{"compound": "interstitial O in amorphous In-Ga-O with an In/Ga atomic ratio of 1/2", "method": "HISS", "remark": "a learned potential made the glass; not checked against measurements; it may sooner change its charge at some sites; a lower hop is often missed", "standard deviation over sites of the lowest single-hop barrier (charge -2, the spare oxide ion moves on) [eV]": 0.37}